Calculated properties

rhombohedral In3GaAl3Sb7 (space group R3m) by PET-MAD-S 1.6 (machine-learned potential) → formation energy per atom -0.23 eV per atom
rhombohedral PbB2SnO6 (space group R-3), uniaxially strained by +1% along [0001] by DFT-PBEsol (remark: without LO-TO splitting) → maximum zone-center phonon frequency (no LO-TO splitting) 1215 1/cm
NiZnAl (space group Imma) by DFT-r2SCAN → mass density 5.681 g cm⁻³, mean nearest-neighbour (NN) spacing 2.437 Å, a 5.175 Å, cell length b 5.884 Å, c-axis lattice parameter 5.801 Å, mean bond length between the Al site and its 10 nearest neighbours 2.661 Å
orthorhombic Pt5NiSi3 (space group Amm2) by DFT-HSE06 → density of states N(E) averaged over approximately EF ± 0.2 eV 0.161 states/eV per atom
cubic SrCaAuP (space group F-43m) by DFT-PBEsol → electron band mass 0.13 m_0
α-quartz SiO2 (space group P3221), -2% isotropic strain within the (0001) plane by PET-OMAD-S (machine-learned potential) → strain energy per atom 2.648 meV/atom, direction-averaged in-plane stress σip (positive for tension) -1.681 GPa
InB3Sb2As2 (space group Amm2), -1.5% biaxial strain in the (001) plane by DFT-HSE06 → frequency of the lowest Γ-point optical mode (negative values denote imaginary frequencies) 20.81 1/cm
cubic SrLaNi4 (space group F-43m) by DFT-PBEsol → formation energy per atom -0.16 eV per atom
PdAl (space group Pm-3m), on the lattice of PdCu by DFT-HSE06 → density of states N(E) averaged over approximately EF ± 0.2 eV 0.231 states/eV per atom, Fermi velocity averaged over the Fermi surface 13.82 10⁵ m/s
tetragonal MnZnS2 (space group P-4m2) by DFT (LDA) → electron band mass 0.82 m_0
Ir2CuAl (space group Fm-3m) by DFT (LDA) → density of states N(E) averaged over approximately EF ± 0.2 eV 0.941 states/eV per atom, Fermi velocity averaged over the Fermi surface 3.844 10⁵ m/s, Voigt–Reuss–Hill shear modulus 113.4 GPa, modulus of elasticity (Hill average) 298.5 GPa, elastic tensor component C11 359.1 GPa, elastic tensor component C12 225.8 GPa
orthorhombic HfNb3C2N2 (space group Pmmm) by HSE12 → calculated electronic band gap 0.00 eV
tetragonal CdSc2S4 (space group P-42m) by N12 → volume per atom 25.8 Å³ per atom
cubic ScNbRh4 (space group F-43m) by r2SCAN+rVV10 → volume per atom 15.7 Å³ per atom
tetragonal Ta2W2Cu (space group I4/mmm) by DFT-r2SCAN → formation energy per atom 0.06 eV per atom
Rh3Sn (space group P63/mmc) by PET-OMat-S (machine-learned potential) → volume per atom 15.6 Å³ per atom